PBE run on MgMnTe2 (P-4m2), Ca incorporated on the Mg sublattice, substituted fraction x = 1/8 finished: unit-cell edge length a = 4.552 Å, cell parameter along the c axis = 6.406 Å, average distance from the impurity site to the 4 nearest atoms = 3.029 Å, relative change in volume per atom = 1.598 %
PBE run on GeO8Si3 (P2/m), Al incorporated on the Ge sublattice, substituted fraction x = 1/4 finished: unit-cell edge length a = 4.287 Å, unit-cell parameter b = 2.742 Å, cell parameter along the c axis = 8.601 Å, average distance from the impurity site to the 6 nearest atoms = 1.885 Å, relative change in volume per atom = -0.310 %